First-principles data

MoZr2HfC4 in Cm, #8; r²SCAN; mean distance from C to its 6 nearest neighbours: 2.344 Å
TaNb2C3 in Cm; GGA-PBE; mean distance from C to its 6 nearest neighbours: 2.276 Å